compound & symmetry & case & theory & remark & RI & optical birefringence & expt. \\
\hline
YAG (Y3Al5O12) & Ia-3d, cubic & r2SCAN-optimized structure & PBEsol & on the structure from r²SCAN, of the electrons alone, at long wavelengths & 1.92 & 0.000 & refractive index = 1.808 (garnet, ceramic, 1.1 at% Nd, 99.98% dense) \\